Calculated properties

Calculations on an O atom (bonded to 2 In, 1 Ga and 1 Zn; 3.69 Å from the defect) at an O vacancy (charge +2; the missing O was bonded to 1 In, 1 Ga and 2 Zn; nearest metals Ga at 2.4 Å, In at 2.5 Å, Zn at 2.5 Å, Zn at 2.8 Å and Ga at 3.2 Å) in low-density amorphous InGaZnO4 (5.53 g/cm³) with LAK on r²SCAN geometries (remark: such values missed their lab check; a learned potential made the glass) yield a C_Q (e²qQ/h) of ¹⁷O of -2.08 MHz. Calculations on the band of the N-H stretch of weakly hydrogen-bonded NH bonded to three Al (6 modes per cell) on AlN(10-10), with one F on each top Al and one H on each top N (in-plane cell area of 0.9 nm²) with rev-vdW-DF2 (remark: not checked against measurements) yield an integrated IR absorption intensity per cell, polarised along the surface normal of 130 km/mol. With DFT (PBEsol), we obtain for the band of the bend of OH bonded to two Hf (mixed with the antisymmetric Hf-O stretch of O bonded to three Hf; the 3rd highest in wavenumber of 5 such; one mode per cell) at the reacting site after the step O-HfCl3* + H2O → O-HfCl2(OH)* + HCl (earlier: HfCl4 binds at O-H and loses Cl as HCl) on hydroxylated (-111)-oriented monoclinic HfO2 surface with 2.3 × 10¹⁴ terminal and 2.3 × 10¹⁴ bridging OH per cm² (in-plane cell area of 1.3 nm²) (remark: not checked against measurements; the product may have lower forms; rough, from few k-points) an I_IR per cell (in-plane, x + y) of 360 km/mol. With hybrid DFT (HSE06), we obtain for C on N's site next to O on N's site in BN (F-43m) (in its lowest form at each charge) (remark: not checked against measurements) a formation energy change ΔE_form of the defect in charge state 0 for a -1.5% hydrostatic change in cell volume of 83 meV, a formation energy change ΔE_form of the defect in charge state 0 for a +1.5% hydrostatic change in cell volume of -84 meV, an E_f(ε) − E_f(0) for charge state q = 0, biaxial strain ε = -2% in the (001) plane, most favorable orientation of 157 meV, an E_f(ε) − E_f(0) for charge state q = 0, biaxial strain ε = +2% in the (001) plane, most favorable orientation of -187 meV, a strain-induced shift in formation energy for the lowest-energy defect orientation, uniaxial stress along [110], -1% strain, q = 0 of 35 meV and a strain-induced shift in formation energy for the lowest-energy defect orientation, uniaxial stress along [110], +1% strain, q = 0 of -54 meV. With transition-state theory on HSE06-D3(BJ)//r²SCAN+rVV10, we obtain for the reaction C4H12NSi* + H2 → C4H13NSi + H* at a full inhibitor layer of bis(dimethylamino)dimethylsilane (bound by SiMe2(NMe2)2 + H* → SiC4H12N* + C2H7N; 3.1 per nm²) on amorphous Ta2O5 film surface with an areal OH density of 4.7/nm² (1.27 nm² supercell, gas pressure 10 Pa) (remark: r2SCAN+rVV10 missed its lab check on layers' densities and losses; from a constrained structure, not a true saddle; one patch of a glass that a learned potential made; the loss may only thin the layer; the slab has a lower form; with estimated vibrations) a log10 of the net rate per site in s⁻¹ at 150 °C, ignoring competing reactions of -25.8, a log10 of the net rate per site in s⁻¹ at 250 °C, ignoring competing reactions of -20.1, a log10 of the net rate per site in s⁻¹ at 350 °C, ignoring competing reactions of -16.3 and a log10 of the net rate per site in s⁻¹ at 450 °C, ignoring competing reactions of -13.4. With RPBE, we obtain for Al substituting for Ni at the (101) twin boundary in MnP-type NiSi (one solute atom per 1.01 nm²) (remark: not checked against measurements; the solute relaxes over 1 Å off that site) a min E_seg vs. substitutional solute in bulk NiSi (E_seg < 0: segregation favored) of -1.46 eV. Calculations on antipolar o-ZrO2 (Pbca) containing 12.5% La and 6.25% Ti on a cation basis plus compensating V_O on 3.12% of the O sublattice (σ = 0, single SQS configuration, Zr26La4Ti2O62) with r²SCAN+rVV10 (remark: not checked against measurements; the polar phase is strongly distorted) yield a ΔE relative to the polar Pca2_1 phase of -16.3 meV per formula unit. Calculations on Li on Sc's site in Al3Sc (Pm-3m) with RPBE on r²SCAN geometries (remark: not checked against measurements) yield a dissolution energy of Li with elemental bulk Li and Sc as reference states of 1.47 eV.